DFT results

[HISS] interstitial O near the interface of amorphous ZrO2 on amorphous Al2O3, 0.2 Å into the amorphous Al2O3 from interface 2, bonded to 1 Al + 1 O + 2 Zr at charge 0, bonded to 1 Al + 2 Zr at charge -2 (remark: one site in one model; a metastable level in HSE06; not converged with the cell's size; the same calculation in HSE06 missed its lab check): (-1/-2) charge transition level above the a-ZrO2 VBM = 2.19 eV